First-principles data

PtIrCaGe₂ [P4/nmm, no. 129] by DFT (PBEsol) -> mean density of states in a window of roughly ±0.4 eV centred on E_F 0.377 states/eV per atom, Γ-point frequency of the computational cell's topmost phonon branch 269.3 cm^-1
BaCaAu6Ga2 [P4mm], 1 + 1 superlattice by OFR2 (remark: doubtful: it includes the strain energy of another functional's geometry) -> E_f -0.53 eV atom⁻¹